Simulation summary

[r2SCAN+rVV10] BiBr11 (P-1): energy above hull (E_hull) = 97 meV atom⁻¹, E_coh = 1.74 eV/atom, density = 4.20 g/cm3, spin-orbit-corrected formation energy per atom = -0.146 eV/atom
[r²SCAN] BaCa5Zn6 (Cmmm) (remark: metallic, and in good metals electrons carry most of the heat): Pugh's ductility index (B/G) = 1.71, longitudinal elastic wave velocity (v_l) = 3.88 km/s, transverse acoustic velocity = 2.22 km/s, mean acoustic wave velocity = 2.47 km/s, Θ_D = 248 K, theoretical minimum κ_L = 0.53 W/m·K
[r2SCAN+U+rVV10] Mg2VCl6 (C2/m): hole DOS effective mass = 18 m0, N_V (300 K) = 2e+21 cm⁻³, spacing between the uppermost valence band and the next one of like spin = 0.03 eV
[r²SCAN] Ti8NiBi2 (C2/m): formation energy from the elements = -0.14 eV/atom
[r²SCAN] TiMo3As4 (Pm) (remark: metallic, and in good metals electrons carry most of the heat): Pugh's ductility index (B/G) = 1.84, longitudinal elastic wave velocity (v_l) = 5.85 km/s, transverse acoustic velocity = 3.29 km/s, mean acoustic wave velocity = 3.66 km/s, Θ_D = 428 K, theoretical minimum κ_L = 1.1 W/m·K
[r²SCAN] Na2SrSn4 (C2/c): 5s orbital population per Sn atom (occupied states) = 1.6, occupied Sn 5s band center relative to the Fermi level = -7.14 eV, 5p orbital population per Sn atom (occupied states) = 3.0, occupied Sn 5p band center relative to the Fermi level = -2.37 eV
[r2SCAN+rVV10] KTlMgBr6 (P-31c): volume per atom = 32.9 Å3/atom
[r²SCAN] Ta2W2O11 (C2): valence-band separation E_v1 − E_v2 = 0.10 eV